Calculated properties

According to LDA, the (110) lanthanum oxide fluoride surface in F-43m (t<sub>film</sub> = 10.2 Å) (remark: doubtful: it includes the strain energy of another functional's geometry) has a surface energy of 1.0 J/m².
At the SevenNet-0 (machine-learned potential) level, the (001) B20 manganese silicide surface (t<sub>film</sub> = 6.7 Å) shows a surface energy of 1.8 J/m².